Simulation summary

Calculations on SmAg4Cd (F-43m) with r2SCAN yield a shear modulus of 35 GPa and a Young's modulus of 93 GPa.

With HSE06, as a correction to r²SCAN, we obtain for a (11-20)-oriented surface of MgLa2GeO6 (R-3) an electron affinity by HSE06 of 1.27 eV and an ionisation energy by HSE06 of 7.38 eV.

Calculations on Sb2S (P21/m) with HSE06 yield a calculated band gap of 0.00 eV.

Calculations on orthorhombic LaInO3 (Pnma) with r²SCAN+rVV10 yield a shear modulus of 64 GPa and a Young's modulus of 170 GPa.